- MAX-phase Ta2GaC: vdW-DF3-opt2 near-Fermi-level density of states (DOS, window half-width ≈ 0.4 eV) 0.354 states/eV per atom
- W4STe7 (space group Cm), Te-site Bi (site 2 of 7), 1/14 substitution: HSE06 (remark: doubtful: it includes the strain energy of another functional's geometry) substitution energy 1.7 eV
- Sr4Li4CuAg3O8 (space group Pm): HSE06 (remark: doubtful: the cell and its end members may not have kept one structure) ΔE_mix vs. P-4m2 SrLiCuO2 and P-4m2 SrLiAgO2 -4.985 meV/atom
- Rh4ZnGe2 (space group P4/mmm), Zn-site Li, 1/4 substitution: PBEsol near-Fermi-level density of states (DOS, window half-width ≈ 0.4 eV) 0.396 states/eV per atom
- TaCrGe, (10-10)-oriented slab, approximately 12 Å thick, indexed in the ordered unit cell, with W on the outermost Ta sites: PBEsol mean NN distance 2.481 Å, thickness excluding van der Waals radii 10.27 Å, substituent–host NN distance in the slab 2.463 Å
- Y8As3PS3 (space group R-3m), neutral P interstitial, 30-atom cell: MVS near-Fermi-level density of states (DOS, window half-width ≈ 0.4 eV) 0.309 states/eV per atom
- ScAgGa (space group Immm): PBEsol ΘD (elastic) 332.0 K
- InGaSe2 (space group Pmm2), Ga-site Pb (site 2 of 2), 1/8 substitution: LDA (remark: doubtful) net magnetic moment of the simulation cell (spin only) 0.218 μB, maximum atom-resolved spin moment 0.066 μB
- tantalum metal(001) (space group Im-3m), film thickness 4.9 Å: WC near-Fermi-level density of states (DOS, window half-width ≈ 0.2 eV) 0.797 states/eV per atom
- RuTlOCl4, neutral vacancy on the Tl sublattice in a sheet, calculated in a cell of 28 atoms: r2SCAN E_vac − EF 7.0 eV
- TiNbCAs (space group P-3m1), neutral C-on-As antisite, calculated in a cell of 32 atoms: r2SCAN+rVV10 near-Fermi-level density of states (DOS, window half-width ≈ 0.4 eV) 0.289 states/eV per atom
- In4Ga3PAs6 (space group P1), neutral Ga vacancy (site 3 of 3), 28-atom cell, from the pure elements: HSE06 (remark: doubtful: it includes the strain energy of another functional's geometry) formation enthalpy 4.3 eV
- La3NiCu3 (space group P-1), Ag substituting for Cu (next to 2 Cu), 1 in 12: r2SCAN+SOC near-Fermi-level density of states (DOS, window half-width ≈ 0.4 eV) 0.724 states/eV per atom
- Au4Ag(110) (space group C2/m), film thickness 6.9 Å: r2SCAN E_vac − EF 5.0 eV
- ZrPt6Al (space group P4/mmm), neutral Zr-on-Pt antisite (next to 4 Al and 8 Pt), calculated in a cell of 32 atoms: r2SCAN average outward displacement of the defect's nearest neighbors 0.051 Å, maximum host-atom displacement 0.184 Å
- VCo3Se4 (space group P-43m): r2SCAN theoretical E_gap (HOMO-LUMO) 0.000 eV